CdNi₃O₇ (R3̄, #148) by r2SCAN → electron effective mass 1.42 electron masses
Mo₅Nb₂V (I4/mmm, #139) by r2SCAN → formation energy -0.1 eV per atom
AuIr₂Zn₃ (P4/mmm, #123), (101) surface, 11.6 Å slab by optPBE-vdW → computed band gap 0.0 eV
Cr₃N₄Nb₄W (Amm2, #38), neutral vacancy on the nitrogen sublattice (site 3 of 3), 24-atom supercell by BEEF-vdW → density of states within about 0.4 eV of the Fermi level 0.454 states/eV per atom
Au₂Nb₃ (I4/mmm, #139) by HSE06 → computed band gap 0.0 eV
Ag4SnSb (P4/mmm), (110) surface, 5.2 Å film by r2SCAN → computed band gap 0.0 eV
Cu2ZnSiS2Te2 (Fmm2), I substituting for Te, 1 in 8 by r2SCAN → computed gap between filled and empty levels 0.000 eV
AsPtSb (P2₁/c, #14), (001) surface, 9.4 Å slab by r2SCAN+SOC (remark: doubtful: it includes the strain energy of another functional's geometry) → surface energy 0.8 J/m²
CPd₂V₂ (R3̄m, #166), (101̄1) surface, 9.8 Å slab by HSE12s → work function 4.3 eV
H₂O₆P₂Zr, nitrogen-for-oxygen substitution in a sheet, on 1 of 18 sublattice sites by HISS (remark: doubtful) → ionization energy 7.6 eV
La₃ScTe₆Y₂ (C2/m, #12), neutral scandium antisite on the lanthanum site (site 1 of 2), 36-atom supercell by TM → density of states within about 0.4 eV of the Fermi level 0.719 states/eV per atom
zinc diarsenide (ZnAs₂) (P4₃2₁2, #96), (001) surface, 19.3 Å slab by PBEsol+D3(BJ) → electron affinity 3.5 eV
C₂NiPu (Amm2, #38), (010) surface, 9.0 Å slab by PET-OMat-S (machine-learned potential) → surface energy 1.9 J/m²
CsVI3 (P63/mmc), (10-10) surface, 20.7 Å film by HSE12 (remark: not the ground state) → electron affinity 1.4 eV
AsCuSe₂ (Pna2₁, #33), (100) surface, 3.8 Å slab by HISS → ionization energy 6.0 eV
CdO₆Sn₃Zn₂ (Cm, #8) by mBEEF → computed widest gap near the Fermi level 1.471 eV, computed gap between filled and empty levels 1.471 eV
aluminum orthoarsenate (AlAsO₄) (Cmmm, #65) by r2SCAN → electron effective mass 0.33 electron masses
TaW3Mo4 (P2/m) by LDA → density of states within about 0.4 eV of the Fermi level 0.504 states/eV per atom
Ba₂HfS₄ (P2₁/m, #11), neutral hafnium antisite on the barium site (6-fold site), 28-atom supercell by r2SCAN+rVV10 → net spin moment of the cell 2 μB, largest spin moment on one atom 0.699 μB
FeNiPdPt (I4̄m2, #119) by PBEsol → lowest optical phonon at the zone centre (negative if imaginary) 121.5 cm⁻¹
HfIn₄Mg₃ (C2/m, #12) by PBEsol → density of states within about 0.4 eV of the Fermi level 0.476 states/eV per atom
Cd₈SeTe₇ (P3m1, #156), chlorine-for-selenium substitution, on 1 of 4 sublattice sites by r2SCAN+D4 (remark: doubtful: it includes the strain energy of another functional's geometry) → substitution energy 0.5 eV
CsCl-type ruthenium monoaluminide, zirconium-for-aluminum substitution, on 1 of 16 sublattice sites by LDA (remark: doubtful: it includes the strain energy of another functional's geometry) → substitution energy 0.0 eV
AgGa₂LiS₄ (I4̄, #82) by PBEsol → bulk modulus 58 GPa